Computed values

| formula | symmetry | system | theory | remark | result |
|---|---|---|---|---|---|
| 4H-SiC | P6<sub>3</sub>mc | Pt<sub>Si</sub> defect, 4H polytype, charge -2, spin 1, on the hexagonal site of Si, about C3v symmetry, nucleus: Si with 4 C at 1.80 to 1.90 Å, 3.1 Å from the atom with the most spin, mean of 3 alike | r²SCAN on HSE06 geometries | the ground state is unsure | net spin on the atom (in its Voronoi cell) 0.012 electrons |
| monoclinic HfO<sub>2</sub> | P2<sub>1</sub>/c | Si<sub>Hf</sub>-W<sub>Hf</sub>, charge -2, spin 1, about C1 symmetry, nucleus: W with 6 O at 2.02 to 2.24 Å, part of the defect and with the most spin | DD-PBE0 on HSE06 geometries | may be spin-contaminated | net spin on the atom (in its Voronoi cell) 2.250 electrons |
| rutile SnO<sub>2</sub> | - | N<sub>O</sub>-Zn<sub>Sn</sub>, charge -2, spin 1/2, about C2v symmetry, nucleus: Zn with 1 N at 2.06 Å and 5 O at 2.06 to 2.14 Å, part of the defect, 2.06 Å from the atom with the most spin | HSE06 | - | net spin on the atom (in its Voronoi cell) 0.001 electrons; net s spin on the atom (in its PAW sphere) -0.005 electrons; net p spin on the atom (in its PAW sphere) -0.004 electrons; net d spin on the atom (in its PAW sphere) 0.006 electrons |
| ordered Hf<sub>0.5</sub>Zr<sub>0.5</sub>O<sub>2</sub> | Pc | Y<sub>Hf</sub>-H<sub>i</sub>, polar orthorhombic phase, Hf and Zr in alternate (001) planes, charge -1, spin 1/2, about C1 symmetry, nucleus: Hf with 7 O at 2.06 to 2.20 Å, 3.38 Å from the atom with the most spin | HSE06 | this charge is never the stable one | net spin on the atom (in its Voronoi cell) 0.041 electrons; net p spin on the atom (in its PAW sphere) 0.001 electrons; net d spin on the atom (in its PAW sphere) 0.036 electrons |
| baddeleyite (ZrO<sub>2</sub>) | - | C<sub>O</sub>-Si<sub>Zr</sub>, charge +3, spin 1/2, on the O site with 3 Zr at a mean 2.09 Å, about C1 symmetry, nucleus: Si with 4 O at 1.71 to 1.84 Å and 1 C at 1.85 Å, part of the defect, 1.85 Å from the atom with the most spin | PBEsol on HSE06 geometries | - | net spin on the atom (in its Voronoi cell) 0.024 electrons |
| diamond-cubic Ge | - | vanadium interstitial, at the measured lattice, charge +2, spin 3/2, about Td symmetry, nucleus: Ge with 4 Ge at 2.44 to 2.45 Å, 6.19 Å from the atom with the most spin, mean of 12 alike | r²SCAN on HSE06 geometries | - | net spin on the atom (in its Voronoi cell) 0.003 electrons |
| zinc blende GaAs | - | O<sub>As</sub>-Si<sub>Ga</sub>, charge -1, spin 1/2, about Cs symmetry, nucleus: Ga with 3 As at 2.53 to 2.69 Å and 1 Ga at 2.84 Å, with the most spin, mean of 2 alike | DD-PBE0 on HSE06 geometries | this charge is never the stable one | net spin on the atom (in its Voronoi cell) 0.177 electrons |
| c-Si | - | Zn<sub>Si</sub>-Cr<sub>i</sub>, charge 0, spin 2, about Cs symmetry, nucleus: Si with 4 Si at 2.33 to 2.36 Å, 4.86 Å from the atom with the most spin, mean of 2 alike | PBEsol on HSE06 geometries | - | net spin on the atom (in its Voronoi cell) 0.025 electrons |